Computed values

compound  symmetry  system  measured  functional  result
Ca4Ti3O10  #139  -  Ca4Ti3O10 (Pbca): formation enthalpy -5664.7 kJ/mol (298 K)  mBEEF  heat of formation -3.38 eV atom⁻¹
HfTiCo2B6  #12  at 2.5 GPa  -  PET-OMAD-S (machine-learned potential)  volume 8.4 Å^3/atom